Calculated properties

PET-OMat-S (machine-learned potential) run on BaSrH2Br4 (P1), P1 order with 50% unlike pairs finished: atomic volume = 30 Å3/atom